| compound | space group | system | method | remark | result |
|---|---|---|---|---|---|
| bare CoSi2(111) slab whose topmost trilayer is Si–Co–Si | - | surface Co atom (bonded to 7 Si, and to Si of the adsorbate; 0.5 Å below the adsorbate-free surface's top heavy atom) beside reacted SiH2I2 (split into SiH2 (on Co and Si) and 2 × I (on Co and Si)), coverage 0.91 per nm² | RPBE ΔSCF on r2SCAN+rVV10 geometries | its lab check passed, but had no case like this; other products may be lower | core-level Co 2p3/2 binding-energy shift (relative to the substrate's own line) 0.00 eV |
| gas-phase DEA channel LaCl3(OH2) + e⁻ → LaCl3⁻ + H2O | - | - | r2SCAN-D4//ωB97X-D3(BJ) | not checked against measurements | thermochemical threshold energy at 0 K -0.52 eV |
| NMe3 adsorbed on Ru(0001), with a full layer of H in fcc hollows | - | coverage 0.99 per nm², intact | r2SCAN+rVV10 | - | net Bader charge on the adsorbate 0.09 e; work function change on adsorption -0.79 eV |
| the reaction Mo((CH3)3CN)* → Mo(CH3C(CH2)(CH3)N)* + H* on Si-terminated Mo3Si(110) | - | - | rev-vdW-DF2 | this method missed its lab check; the barrier may be too low, as DFT didn't follow the whole path | activation barrier from the adsorbed reactant 0.83 eV |
| substitutional P at a top-layer Al site of the Al-terminated Al3Ta(110) surface | - | - | rev-vdW-DF2 | this method missed its lab check on pure metals | substitution energy (P taken from gaseous PH3 minus 3/2 H2, Al returned to solid Al) -0.56 eV; segregation energy (from the like site 5.3 Å deep, negative if this site is favored) -0.90 eV |
| C | Fd-3m, cubic | Br_{i} migration, path: the lowest for long-range travel, charge +1 | DFT (r2SCAN) | this method missed its lab check | lowest principal value of the saddle's elastic dipole less the ground state's orientation average (positive if it expands the crystal) -31.6 eV; middle principal value of the saddle's elastic dipole less the ground state's orientation average (positive if it expands the crystal) -17.2 eV; highest principal value of the saddle's elastic dipole less the ground state's orientation average (positive if it expands the crystal) 50.5 eV |
| Ag-substituted θ-CuAl2(001) (Al-terminated, one Al → Ag, site depth 2.3 Å) | - | - | rev-vdW-DF2 | - | height of Ag above the clean surface's top atoms -2.42 Å; displacement of Ag from the lattice site 0.21 Å; distance from Ag to the nearest Al 2.63 Å; distance from Ag to the nearest Cu 2.64 Å; Bader charge of Ag -0.78 e; largest displacement of a host atom 0.22 Å |
| C2H4 on the Mo/Si-terminated (110) surface of tetragonal MoSi2 | - | - | r2SCAN+rVV10//rev-vdW-DF2 | the same calculation in rev-vdW-DF2 missed its lab check | adsorption energy (negative if bound) -1.44 eV; formation energy (against CH4(g) and H2(g)) 1.18 eV |
| CH3NHC* dissociation to CH2NHC* + H* at the (111) surface of iridium | - | - | optB88-vdW//rev-vdW-DF2 | not checked against measurements | reaction energy (each species adsorbed separately) 0.46 eV |
| Zr5InPb3 | P63/mcm | r2SCAN structure | r2SCAN + Boltzmann transport with a constant relaxation time | this method missed its lab check on Hall coefficients for a constant mean free path; so anisotropic that a polycrystal's value can lie far from the mean | ordinary weak-field Hall coefficient at 295 K (negative if electron-like) (field along a) -2.27 ×10⁻¹⁰ m³/C; ordinary weak-field Hall coefficient at 295 K (negative if electron-like) (field along c) -0.660 ×10⁻¹⁰ m³/C; ordinary weak-field Hall coefficient at 295 K (negative if electron-like) (averaged over directions) -1.74 ×10⁻¹⁰ m³/C |
| single silver atom on the (0001) face of titanium | - | unreacted with the surface | r2SCAN+rVV10 | this method missed its lab check; the slab's magnetism may be an artefact | binding energy against the free atom (positive if bound) 3.02 eV |
| amorphous InGaZnO4 cooled from the melt at 3 K/ps | - | O atom (neighbours Zn at 2.03 Å (which has 4 O), In at 2.14 Å (5 O), In at 2.16 Å (5 O), In at 2.20 Å (6 O)), defect-free, quenched sample 2, 1 eV broadening, energy scale calibrated to ZnO's measured peak | LAK with a full core hole on r2SCAN geometries | such values missed their lab check; a learned potential made the glass | onset of the O K-edge absorption (where the cross-section reaches 0.25 Mb) 531.85 eV; centroid of the O K-edge absorption (over 528 to 548 eV) 538.27 eV; peak energy of the O K-edge absorption (1st of 3 peaks) 533.0 eV; peak energy of the O K-edge absorption (2nd of 3 peaks) 538.5 eV; peak energy of the O K-edge absorption (3rd of 3 peaks) 543.6 eV |
| Mo(PhEt)2 adsorbed on Mo(110) precovered with 9.1 H per nm² | - | 1.75 nm² cell, PhEt: ethylbenzene | rev-vdW-DF2 | - | net Bader charge on the adsorbate -0.56 e; work function change on adsorption -1.08 eV; highest harmonic wavenumber of the adsorbate 3099 cm-1 |
| SiCl4 on the fully Si–H terminated Si(110) surface | - | coverage 0.80 per nm², intact | r2SCAN+rVV10 | - | shortest nonbonded distance from adsorbate Cl to surface H 3.12 Å; largest change in Si-Cl bond length on adsorption 0.001 Å |
| hydroxylated monoclinic HfO2(-111), with 2.3 terminal OH and 2.3 bridging OH per nm² | - | surface Hf atom (bonded to 6 O, and to Ru of the adsorbate; 1.6 Å below the adsorbate-free surface's top heavy atom) beside the adsorbed product of the step O-H* + Ru(EtCp)(dmpd) → O-Ru(EtCp)* + Hdmpd (dmpd = 2,4-dimethylpentadienyl), coverage 0.76 per nm² | HSE06 ΔSCF on r2SCAN+rVV10 geometries | its lab check passed, but had no case like this; the product may have lower forms; less sure for a transition metal in a compound | core-level Hf 4f7/2 binding-energy shift (relative to the substrate's own line) -0.29 eV |
| gaseous Hf(N(CH3)2)3Cp | - | 10 Pa in 100 Pa of N2 | unimolecular rate theory on PBE0-D3(BJ) | the same calculation in ωB97M-V missed its lab check on main-group rates | log10 of an upper bound on the total one-step unimolecular decomposition rate in s⁻¹ (100 °C) -11.3; log10 of an upper bound on the total one-step unimolecular decomposition rate in s⁻¹ (200 °C) -4.9; log10 of an upper bound on the total one-step unimolecular decomposition rate in s⁻¹ (300 °C) -0.8; log10 of an upper bound on the total one-step unimolecular decomposition rate in s⁻¹ (400 °C) 2.1; temperature at which an upper bound on the total one-step unimolecular decomposition rate reaches 0.01 s⁻¹ 265 °C |